Computed values

## MoZr₂Ti₂C₅ [#160], under biaxial strain of +3% in the (0001) plane, other dimensions fixed
MACE-MPA-0 (machine-learned potential) results
elastic strain energy: 35.92 meV atom⁻¹
mean in-plane stress σ_∥ (positive = tensile): 16.04 GPa

## wurtzite AlAs [#186]
SevenNet-0 (machine-learned potential) results
bulk modulus B: 67 GPa
measured: AlAs (zincblende, F-43m): bulk modulus 77 GPa

## TiO₂ [#141], at the lattice parameters of HfO₂
PBEsol results
lowest zone-center optical phonon frequency (negative if imaginary): -279.7 cm⁻¹
⟨ε_∞⟩: 7.121
directionally averaged long-wavelength refractive index: 2.668
birefringence (n_e − n_o): -0.026
measured: unstrained TiO2 (anatase, I41/amd): refractive index 2.5 (rounded value); unstrained TiO2 (rutile, P42/mnm): electronic permittivity 7.37 (weighted mean over directions), size of the birefringence 0.287 (mean value)

## CoFeCa₂O₅ [#9]
PBE+U results
heat of formation: -2.34 eV per atom